Computed values

r2SCAN run on Zr2MnFe (space group No. 123) finished: net spin moment = 0.85 μB per atom
r²SCAN+rVV10 run on Y2CoC (space group Immm) finished: net spin moment = 0.00 μB per atom
r2SCAN run on Cs2Pu(PO4)2 (space group No. 164) finished: net spin moment = 0.00 μB per atom
r²SCAN+U run on Ca3GdTi4O12 (space group Pm) finished: net spin moment = 0.30 μB per atom
r²SCAN+rVV10 run on KNaCuBr4 (space group P-1) finished: net spin moment = 0.00 μB per atom
r2SCAN run on UNi2Al3 (space group No. 191) finished: net spin moment = 0.00 μB per atom
r2SCAN run on MgCr3VS8 (space group No. 160) finished: net spin moment = 0.69 μB per atom
r2SCAN run on SrLaMg (space group No. 107) finished: net spin moment = 0.00 μB per atom
r²SCAN+U run on Bi2NiO6 (space group No. 136) finished: net spin moment = 0.00 μB per atom
r2SCAN run on BaTiPt (space group No. 129) finished: net spin moment = 0.00 μB per atom
r²SCAN+U+rVV10 run on W2OF8 (space group P1) finished: net spin moment = 0.00 μB per atom
r²SCAN+U run on VP4O12 (space group No. 4) finished: net spin moment = 0.06 μB per atom
r2SCAN run on Cd2PaPuO8 (space group No. 65) finished: net spin moment = 0.00 μB per atom
r2SCAN run on ScCo2Ga (space group No. 123) finished: net spin moment = 0.00 μB per atom; vs measured: ScCo2Ga (Fm-3m): saturation moment per atom = 0.125 μB (at 4.2 or 5 K)
r²SCAN+U run on potassium lead hexanitronickelate(II) (space group No. 202) finished: net spin moment = 0.09 μB per atom
r²SCAN+U+rVV10 run on Rb3Tl3CoBr8 (space group R-3m) finished: net spin moment = 0.20 μB per atom